{"formula": "ordered CsK1.5Na0.5H2Br", "sg": "Amm2", "xc": "PBEsol", "atomic volume [Å^3/atom]": 31.4}
{"formula": "Sr2CaSe3", "sg": "P-3m1", "xc": "LDA", "remark": "doubtful: it includes the strain energy of another functional's geometry", "ΔE_f [eV per atom]": -2.08}